According to DFT-HSE06, Zn4InO5(NO3) (space group P21) (carriers: electrons) has a HSE06 minimum direct CB1–CB2 splitting near the CBM of 1.6 eV, a minimum direct CB1–CB2 splitting near the CBM (HSE06, up to 5 eV) of 1.60 eV and a limited conduction-band DOS effective mass from HSE06 of 0.36 m_e.
At the DFT-HSE06 level, TlSe-type TlInSe$_{2}$ (carriers: both) shows a HSE06 minimum direct CB1–CB2 splitting near the CBM of 1.56 eV, a minimum direct CB1–CB2 splitting near the CBM (HSE06, up to 5 eV) of 1.56 eV, a hole mass m$_{h}$ along the lowest-mass direction with the HSE06 hybrid functional of 0.32 m_e, a HSE06-calculated hole mass m$_{h}$ along the highest-mass direction of 1.62 m_e, a m*$_{DOS}$,h (HSE06) of 0.55 m_e and an assured hole density-of-states effective mass (HSE06) of 0.55 m_e.